Compound  Space group  Case  Functional  Static dielectric constant κ
RbMgTlF4  I4mm  +1.2% biaxial strain in the (001) plane  PBEsol  17.3
AuGaS2  R-3m, no. 166  -  PBEsol  14.3
CaPdF6  Fm-3m  on the lattice of SrPdF6  PBEsol  7.9
BeZn3Se4  P-4m2, no. 115  -  r2SCAN  9.1